Computed values

At the r²SCAN+rVV10 level, La2AsO4(N3) (space group #12) (remark: without LO-TO splitting) shows a highest phonon wavenumber at q = 0 (without LO–TO splitting) of 2179 cm^-1.
At the HSE level, NaInTi2O6 (space group Pmc21) shows a calculated electronic band gap of 4.5 eV.
At the HSE level, PbCd5Ti7O20 (space group #1) shows a calculated lowest direct bandgap of 3.30 eV and a calculated energy gap including spin-orbit interaction of 2.99 eV.
At the r²SCAN+rVV10 level, PbSeO3 (space group #11) (remark: without LO-TO splitting) shows a highest phonon wavenumber at q = 0 (without LO–TO splitting) of 793 cm^-1.